DFT results

* bare TiN(100), hexafluoroacetylacetone (enol) adsorbed, 1.16 nm² cell: rev-vdW-DF2//r2SCAN+rVV10 (remark: not checked against measurements) molecular adsorption energy, E(surface + molecule) − E(surface) − E(molecule) -2.72 eV
* Mo(110) (clean surface), 1-hexyne adsorbed, 1.12 nm² periodic slab model: optB88-vdW//r2SCAN+rVV10 (remark: not checked against measurements) molecular adsorption energy, E(surface + molecule) − E(surface) − E(molecule) -4.13 eV
* clean Si0.5Ge0.5(100)-p(2×2) with buckled dimers, BCl3 adsorbed, 1.22 nm² periodic slab model: rev-vdW-DF2//r2SCAN+rVV10 (remark: not checked against measurements; one random arrangement of the alloy) molecular adsorption energy, E(surface + molecule) − E(surface) − E(molecule) -0.39 eV
* Cu(111) (clean surface), (cyclopentadienyl)tris(dimethylamido)hafnium adsorbed on a full inhibitor layer of trichloro(propyl)silane (bound by Si(nPr)Cl3 → SiC3H7Cl2* + Cl*; 2.0 per nm²), less one molecule per cell,, 1.48 nm² periodic slab model: optB88-vdW//r2SCAN+rVV10 (remark: not checked against measurements; the inhibitors move aside, over an unknown barrier) molecular adsorption energy, E(surface + molecule) − E(surface) − E(molecule) -1.68 eV
* amorphous Si3N4 with 4.3 NH2 and 4.3 NH per nm², dicarbonyl(methylcyclopentadienyl)(nitrosyl)molybdenum adsorbed on a full inhibitor layer of acetic acid (bound by AcOH + NH2* → C2H3O2* + NH3; 4.3 per nm²), 1.16 nm² cell: HSE06-D3(BJ)//r2SCAN+rVV10 (remark: not checked against measurements; one patch of a glass that a learned potential made; the slab has a lower form) molecular adsorption energy, E(surface + molecule) − E(surface) − E(molecule) -0.88 eV
* bare NiSi(010) surface, indexed in Pnma with b as the shortest axis, RuO4 adsorbed, 1.13 nm² periodic slab model: r2SCAN+rVV10 (remark: not checked against measurements; the adsorbed molecule has a nearly broken bond; the slab has a lower form) molecular adsorption energy, E(surface + molecule) − E(surface) − E(molecule) -7.80 eV
* amorphous Al2O3 surface with an OH density of 7.2 nm⁻², Mo(CO)6 adsorbed on a full inhibitor layer of acetic acid (bound by AcOH + OH* → C2H3O2* + H2O; 5.4 per nm²), 1.11 nm² periodic slab model: ωB97M-V//r2SCAN+rVV10 (remark: not checked against measurements; one patch of a glass that a learned potential made; the reference layer relaxed to a lower form; the slab has a lower form) molecular adsorption energy, E(surface + molecule) − E(surface) − E(molecule) -0.63 eV
* W(110) (clean surface), tetrakis(dimethylamido)hafnium adsorbed on a full inhibitor layer of trimethoxy(propyl)silane (bound by Si(nPr)(OMe)3 → SiC5H13O2* + CH2O* + ½ H2; 2.0 per nm²), 1.48 nm² periodic slab model: r2SCAN+rVV10 (remark: not checked against measurements; the inhibitors move aside, over an unknown barrier) molecular adsorption energy, E(surface + molecule) − E(surface) − E(molecule) -0.89 eV
* Ru(0001) (clean surface), MoCl5 adsorbed on a full inhibitor layer of butanethiol (bound by BuSH → C4H9S* + ½ H2; 5.7 per nm²), less one molecule per cell,, 1.57 nm² periodic slab model: r2SCAN+rVV10 (remark: not checked against measurements; it binds more strongly between the inhibitors; the adsorbed precursor is ionized, so this holds only at about one per cell) molecular adsorption energy, E(surface + molecule) − E(surface) − E(molecule) -2.11 eV
* amorphous SiO2 surface with an OH density of 4.1 nm⁻², MoO2Br2 adsorbed on a full inhibitor layer of acetic acid (bound by AcOH + OH* → C2H3O2* + H2O; 3.4 per nm²), 1.45 nm² periodic slab model: rev-vdW-DF2//r2SCAN+rVV10 (remark: not checked against measurements; one patch of a glass that a learned potential made; the slab has a lower form) molecular adsorption energy, E(surface + molecule) − E(surface) − E(molecule) -0.66 eV
* amorphous WO3, OH coverage 4.1 nm⁻² (native WOx model), MoO2Cl2 adsorbed on a full inhibitor layer of bis(dimethylamino)dimethylsilane (bound by SiMe2(NMe2)2 + 2 H* → SiC4H13N* + C2H7N; 2.0 per nm²), 1.46 nm² periodic slab model: r2SCAN+rVV10 (remark: not checked against measurements; one patch of a glass that a learned potential made; other bonds change too) molecular adsorption energy, E(surface + molecule) − E(surface) − E(molecule) -0.88 eV
* bare C54-TiSi2(001) slab, MoO2Cl2 adsorbed on a full inhibitor layer of butanethiol (bound by BuSH → C4H9S* + H*; 5.1 per nm²), 1.57 nm² periodic slab model: optB88-vdW//r2SCAN+rVV10 (remark: not checked against measurements; the slab has a lower form) molecular adsorption energy, E(surface + molecule) − E(surface) − E(molecule) -0.77 eV